DFT results

[r²SCAN+U] TlFePdF6 (Pmmm, #47): ρ = 5.68 g/cm^3, E_hull (compound itself excluded from the hull) = 46 meV atom⁻¹